Compound; Space group; System; Method; Result; measured
monoclinic Ba3Sr3As2PBr3; Cm, monoclinic; -; PBEsol; lowest zone-center optical phonon frequency (negative if imaginary) 60.74 cm⁻¹; -
tetragonal CaIrRuGe2; I-4m2, tetragonal; in the unit cell of CaCoRuGe2; HSE06; lowest zone-center optical phonon frequency (negative if imaginary) 139.3 cm⁻¹; -
Ag2MgGeS2Te2; Fmm2; -; r2SCAN; lowest zone-center optical phonon frequency (negative if imaginary) 37.18 cm⁻¹; -
triclinic CsTaOBrF3; P1, triclinic; -; HSE06+D3(BJ); lowest zone-center optical phonon frequency (negative if imaginary) 58.57 cm⁻¹; -
trigonal Al3NP2; P3m1, trigonal; -1% biaxial strain parallel to (0001); PBEsol; lowest zone-center optical phonon frequency (negative if imaginary) 84.92 cm⁻¹; -
Ag2P2O7; C2/m; -; HSE06; lowest zone-center optical phonon frequency (negative if imaginary) 18.37 cm⁻¹; -
rhombohedral Ti2PtNiGe2; R3m, rhombohedral; ε_[0001] = -2%, uniaxial; PBEsol; lowest zone-center optical phonon frequency (negative if imaginary) 107.5 cm⁻¹; -
chalcopyrite InGaAs2; -; -; r2SCAN; "lowest zone-center optical phonon frequency (negative if imaginary) 63.63 cm⁻¹; mean phonon thermal conductivity κph at a temperature of 300 K 16.68 W m⁻¹ K⁻¹; κL perpendicular to c at 300 K 16.96 W m⁻¹ K⁻¹; lattice thermal conductivity κL along c at 300 K 16.12 W m⁻¹ K⁻¹; isotopically pure lattice thermal conductivity κ_pure at 300 K, averaged over x, y and z 16.75 W m⁻¹ K⁻¹"; In0.5Ga0.5As (alloy, F-43m): thermal conductivity = 0.05 W/(cm K) (polycrystal, lattice part, minimum of the alloy series)
monoclinic V4Ni; C2/m, monoclinic; -; r2SCAN; lowest zone-center optical phonon frequency (negative if imaginary) 132.6 cm⁻¹; -
tetragonal CrSi2; I4/mmm, tetragonal; -; r2SCAN; lowest zone-center optical phonon frequency (negative if imaginary) 321.4 cm⁻¹; -
tetragonal Pb5SSe3Te; I4mm, tetragonal; ε_[001] = -0.75%, uniaxial; HSE06; lowest zone-center optical phonon frequency (negative if imaginary) -63.89 cm⁻¹; -
rhombohedral Sn3Si4; R-3m, rhombohedral; -; PET-MAD-S 1.6 (machine-learned potential); "lowest zone-center optical phonon frequency (negative if imaginary) 30.45 cm⁻¹; mean phonon thermal conductivity κph at a temperature of 300 K 32.69 W m⁻¹ K⁻¹; κL perpendicular to c at 300 K 37.47 W m⁻¹ K⁻¹; lattice thermal conductivity κL along c at 300 K 23.12 W m⁻¹ K⁻¹; isotopically pure lattice thermal conductivity κ_pure at 300 K, averaged over x, y and z 36.31 W m⁻¹ K⁻¹"; -
trigonal HfRuI6; P-31m, trigonal; -; r2SCAN+D3(BJ); lowest zone-center optical phonon frequency (negative if imaginary) -46.97 cm⁻¹; -
trigonal AsSeCl; P3m1, trigonal; +1.5% biaxial strain parallel to (0001); PET-MAD-S 1.6+D3(BJ) (machine-learned potential); lowest zone-center optical phonon frequency (negative if imaginary) 88.01 cm⁻¹; -
LaCuO3; R-3c; -; SevenNet-l3i5 (machine-learned potential); lowest zone-center optical phonon frequency (negative if imaginary) -43.86 cm⁻¹; -
Ag5Sn; R32; +1.2% biaxial strain in the (10-10) plane; PET-OMAD-S (machine-learned potential); lowest zone-center optical phonon frequency (negative if imaginary) 66.18 cm⁻¹; -